Computed values

thallium lead protactinium selenide (Tl2Pb3PaSe6) in C2/m; r²SCAN+rVV10; average Bader volume of Tl 29.4 Å3; average Bader volume of Pb 26.9 Å3; average Bader volume of Pa 22.2 Å3; average Bader volume of Se 32.8 Å3
Cr3Te2S2 in C2/m; DFT-r2SCAN; average Bader volume of Cr 11.4 Å3; average Bader volume of Te 33.6 Å3; average Bader volume of S 24.6 Å3